Calculated properties

NaZnSb (P-6m2) / hybrid DFT (HSE06) / formation energy per atom -0.34 eV atom⁻¹
MgCd2Sn2Se5 (R3m) / DFT (PBEsol) / formation energy per atom -0.61 eV atom⁻¹
InGa4Al3As8 (R3m) / DFT (r2SCAN) / formation energy per atom -0.50 eV atom⁻¹
Cd2GeS4 (I-4) / SCAN (remark: doubtful: it includes the strain energy of another functional's geometry) / formation energy per atom -0.61 eV atom⁻¹
ordered In0.5Ga0.25Al0.25P (I-4) / hybrid DFT (HSE06) (remark: doubtful: it includes the strain energy of another functional's geometry) / formation energy per atom -0.47 eV atom⁻¹
Rh2CuInB (P4/mmm) / r2SCAN+rVV10 / formation energy per atom -0.32 eV atom⁻¹
VFe2 (I4/mmm) / DFT (LDA) (remark: doubtful) / formation energy per atom -0.13 eV atom⁻¹
ordered Ba0.25Sr0.75Si0.25Ge0.75 (Pmm2) / vdW-DF-cx / formation energy per atom -0.72 eV atom⁻¹
TiNbSb (I4/mmm) / WC (remark: doubtful: it includes the strain energy of another functional's geometry) / formation energy per atom -0.42 eV atom⁻¹
CsAgH2I4 (I422) / hybrid DFT (HSE06) / formation energy per atom -0.42 eV atom⁻¹
Ni2Ta4S7O5 (Amm2) / hybrid DFT (HSE06) (remark: doubtful) / formation energy per atom -1.47 eV atom⁻¹
ordered Sc0.2Ga0.8N (I4/m) / rev-vdW-DF2 (remark: doubtful: it includes the strain energy of another functional's geometry) / formation energy per atom -0.54 eV atom⁻¹